When SiO₂(amorphous)/HfO₂(largely crystalline) with a layer of 50% Be–50% Nb mixed oxide containing 10.9×10¹⁴ cations/cm² is calculated with r2SCAN with HSE06's opening (remark: a learned potential made the glass; this method failed its lab check), the computed slab energy gap (E_c − E_v) is 4.211 eV.